DFT results

Crystal, System, Method, Remark, Result
amorphous Ga-Zn oxide (Ga:Zn = 5:1), "O atom (bonded to 2 Ga and 1 Zn; 3.22 Å from the defect) at an O vacancy with one H 3.9 Å away (charge +1; as H on metal; the missing O was bonded to 3 Ga; the metals nearest to the vacant site are Ga at 1.8 Å, Ga at 2.1 Å, Ga at 2.4 Å, Ga at 2.9 Å and Ga at 3.2 Å)", DFT (r2SCAN), such values missed their lab check; a learned potential made the glass, nuclear quadrupole coupling constant C_Q of ¹⁷O 2.81 MHz; ηQ 0.53
amorphous In-Ga-Zn oxide (In:Ga:Zn = 2:1:2), "O atom (bonded to 2 In and 2 Zn at 1.99 to 2.21 Å), defect-free, quenched sample 5", LAK on r2SCAN geometries, such values missed their lab check; a learned potential made the glass, nuclear quadrupole coupling constant C_Q of ¹⁷O 2.23 MHz
a-InGaZnO4 model prepared by cooling at 3 K/ps, "O atom (bonded to 3 In and 1 Ga; 2.53 Å from the defect) at an O vacancy with one H 2.4 Å away (charge -1; as H on metal; the missing O was bonded to 2 Ga and 1 Zn; the metals nearest to the vacant site are Zn at 1.4 Å, Ga at 1.4 Å, Ga at 2.0 Å, Zn at 3.4 Å and Zn at 3.7 Å)", HSE06 on r2SCAN geometries, "such values missed their lab check; a learned potential made the glass; it may ionize in a larger cell; metals trap two of the electrons, and in HSE06 such forms are almost never as stable as charge +1", nuclear quadrupole coupling constant C_Q of ¹⁷O -1.63 MHz
"amorphous multicomponent oxide with In, Ga and Zn cations in a mole ratio of 1:4:1", "O atom (bonded to 1 In and 2 Ga at 1.82 to 2.14 Å), non-defective cell, melt-quench realization 3", r2SCAN with semicore states, such values missed their lab check; a learned potential made the glass, nuclear quadrupole coupling constant C_Q of ¹⁷O 5.46 MHz
amorphous GaZnO_x (Ga/Zn = 1/2), "O atom (bonded to 2 Ga and 2 Zn at 1.89 to 2.07 Å), non-defective cell, melt-quench realization 5", LAK on r2SCAN geometries, such values missed their lab check; a learned potential made the glass, nuclear quadrupole coupling constant C_Q of ¹⁷O 2.28 MHz
"amorphous multicomponent oxide with In, Ga and Zn cations in a mole ratio of 3:2:1", "O atom (bonded to 3 In and 1 Ga; 3.22 Å from the defect) at interstitial H (charge +1; as a hydroxyl; nearest metals In at 2.6 Å, In at 2.7 Å, In at 2.7 Å, Ga at 2.8 Å and In at 3.0 Å)", HSE06 on r2SCAN geometries, such values missed their lab check; a learned potential made the glass, nuclear quadrupole coupling constant C_Q of ¹⁷O -2.53 MHz
amorphous InZnO_x (In/Zn = 2/1), "O atom (bonded to 3 In and 1 Zn; 3.96 Å from the defect) at an O vacancy (charge +2; the missing O was bonded to 3 In and 1 Zn; nearest metals In at 2.3 Å, In at 2.5 Å, In at 2.6 Å, In at 2.8 Å and Zn at 2.9 Å)", DFT (r2SCAN), such values missed their lab check; a learned potential made the glass; includes a lasting rearrangement of the glass, nuclear quadrupole coupling constant C_Q of ¹⁷O 3.14 MHz; ηQ 0.66
amorphous GaZnO_x (Ga/Zn = 1/5), "O atom (bonded to 1 Ga and 2 Zn; 3.76 Å from the defect) at an O vacancy (charge +2; the missing O was bonded to 4 Zn; nearest metals Zn at 1.9 Å, Zn at 2.0 Å, Zn at 2.3 Å, Zn at 2.4 Å and Ga at 2.9 Å)", LAK on r2SCAN geometries, such values missed their lab check; a learned potential made the glass, nuclear quadrupole coupling constant C_Q of ¹⁷O 3.34 MHz